Calculated properties

Ho3InN [Pm-3m] was studied in r2SCAN, for the best-conducting or the mean polarisation, where its ħω at interband Im ε = 1 (best-conducting or mean polarization) equals 1.14 eV and its lowest plasmon energy ħω_p (highest-conductivity or averaged polarization) equals 0.75 eV.
Within r²SCAN, the (01-15) surface of LiNbO3-type ZnTiO3 [R3c] is found to have a surface energy per unit area of 1.2 J/m2.
NaCu3O2 [Ibam] was studied in HSE, where its E_f equals -0.7 eV per atom.
LaY3Se6 [P21/m] was studied in phonons at Γ and the response to a field (r2SCAN+rVV10), where its AMSET input static dielectric constant ε0 equals 15.8 and its effective polar optical phonon energy equals 28 meV.
The (20-1) surface of Hf2Sb3Te [Cm] was studied in r2SCAN+rVV10, where its surface energy per unit area equals 0.8 J/m2.
Y3C2 [P-3m1] was studied in r²SCAN, where its middle principal plasma frequency normalised by the highest equals 1, its integrated solar absorptance A_sol of an optically flat surface equals 61 %, its light transmittance τv of a layer of thickness 10 nm under daylight illumination equals 37 %, its −ε1/ε2 at 633 nm equals 0.00, its reflectance at 633 nm equals 41 % and its difference in reflectivity between polarization directions at a wavelength of 633 nm equals 3 points.
Li5Ti8O16 [P1] was studied in r2SCAN+rVV10, where its volume per atom equals 10 Å³ per atom.
Within PBE0, SrZnB2O5 [C2] is found to have a calculated Eg^dir of 6.75 eV, a ρ of 3.90 g/cm³ and a decomposition energy ΔEd (compound minus competing phases) of 25 meV atom⁻¹.
calcium-ferrite-type CaGa2O4 was studied in r2SCAN0, where its E_f equals -2.5 eV per atom.
La3RuAg [Cmcm] was studied in r2SCAN+rVV10, where its E_f equals -0.3 eV per atom.
SrHf3N4 [P63/mmc] was studied in r2SCAN, for the best-conducting or the mean polarisation, where its lowest plasmon energy ħω_p (highest-conductivity or averaged polarization) equals 2.41 eV.
The (10-17) surface of As3Se2 [R-3m] was studied in r2SCAN+rVV10 (remark: perhaps lowered by a distortion), where its surface energy per unit area equals 0.3 J/m2.
Within LDA, Fe7InN2 [Fm-3m] (compare: mixture) is found to have a volume V calculated within the local density approximation (LDA) of 10.11 Å³ per atom, a LDA formation energy of -0.112 eV per atom and a maximum local magnetic moment (LDA) of 2.95 Bohr magnetons.
Mo3Zn3N [Fd-3m] was studied in HSE (remark: without scattering by electrons; metallic, and in good metals electrons carry most of the heat; the lattice part leaves out scattering by electrons, so may be too high), where its BTE-calculated a-axis lattice thermal conductivity κL at T = 300 K at the HSE06 level equals 10.04 W/mK, its HSE06-BTE κl ∥ b at 300 K equals 10.04 W/mK, its phonon thermal conductivity along c at 300 K from Boltzmann transport calculations with the HSE06 hybrid functional equals 10.04 W/mK, its average isotopically pure lattice thermal conductivity at 300 K (BTE, HSE06) equals 11.09 W/mK and its lattice contribution to the thermal conductivity at 300 K, maximum over all directions (Boltzmann transport, HSE06) equals 10.04 W/mK.
TbAl2Ge2 [P-3m1] was studied in r2SCAN+rVV10, where its resistivity–mean free path product equals 17.8 10⁻¹⁶ Ω m², its resistivity–mean free path product along the most favorable axis equals 12.7 10⁻¹⁶ Ω m², its ρλ along the worst axis equals 89.8 10⁻¹⁶ Ω m² and its spin polarization P of the electric current (P < 0 for minority spin) equals 0.00 %.
Sr2BiScO6 [P21/c] was studied in r2SCAN+rVV10, where its bulk elastic modulus equals 145 GPa.
The (100) surface of HfMnCo4 [F-43m] was studied in r²SCAN, where its work function Φ equals 4.2 eV.
BiTaO4 [Pnna] was studied in r²SCAN, where its E_f equals -2.4 eV per atom.
Within r2SCAN+U, Mn2OF3 [Imma] is found to have an E_f of -2.6 eV per atom.
FeCo2 [P4/mmm] was studied in r2SCAN+DMFT at 600 K with a fixed double counting, paramagnetic, from the conductivity under 0.5 eV, where its ħω_p (DMFT, σ(ω) integrated from 0 to 0.5 eV) equals 5.48 eV.
Within Boltzmann equation in r2SCAN, wolframite-type ScTaO4 [P2/c] is found to have a coherence fraction κC/(κP + κC) at 300 K from r2SCAN BTE calculations of 4.09 %, a ratio of largest to smallest principal lattice thermal conductivity at 300 K from the phonon Boltzmann equation at the r²SCAN level of 1.77, a lowest directional κL at 300 K (r2SCAN, phonon BTE) of 6.74 W/mK, a mean ratio of phonon line width to phonon frequency at 300 K (DFT-BTE, r2SCAN) of 1.58 % and a κl,avg at T = 300 K (r²SCAN) of 9.44 W/mK.
La5In2Te2 [Cmce] was studied in r2SCAN+rVV10, where its E_f equals -1.1 eV per atom.
Within Boltzmann equation in r2SCAN, with Ga's mass set to 114.8, CuMg2GaSe4 [I-42m] (temperature: 300, mass of: Ga, mass: 114.8) is found to have an average lattice thermal conductivity at 300 K (BTE, r2SCAN) with the atomic mass of one element changed of 5.98 W/mK, a lattice thermal conductivity along the most conductive direction at 300 K (BTE, r2SCAN, atomic mass of one element changed) of 6.18 W/mK, a lattice thermal conductivity along the least conductive direction at 300 K (BTE, r2SCAN, one element's atomic mass modified) of 5.57 W/mK, a ratio of maximum to minimum directional lattice thermal conductivity at 300 K from the Boltzmann transport equation with r2SCAN and an altered atomic mass for one element of 1.11, a r2SCAN BTE isotope-pure κph at T = 300 K, averaged over directions, with one element assigned a different mass of 6.10 W/mK and a mean relative phonon linewidth at 300 K (BTE, r2SCAN, one element's mass changed) of 1.60 %.
Within HSE06 with spin-orbit coupling where it matters, at 300 K, defect chalcopyrite ZnIn2Te4 is found to have a HSE06 hole DOS mass of 0.53 m_0.